{"formula": "Si dangling bond (three O back bonds) near the interface of SiO2 with the polar faces of 4H-SiC", "case": "4.6 Å into the amorphous SiO2 from interface 1, the Si face, (0001), of 4H-SiC against SiO2, total charge 0, reaction: Si-H + H2O → Si-OH + H2", "xc": "r2SCAN+rVV10", "remark": "one path at one site in one model; not checked against measurements", "energy of the initial state relative to the neutral passivated site alone and H2O in the gas [eV]": -0.50, "energy of the transition state relative to the neutral passivated site alone and H2O in the gas [eV]": 1.33, "energy of the final state relative to the neutral passivated site alone and H2O in the gas [eV]": -1.24}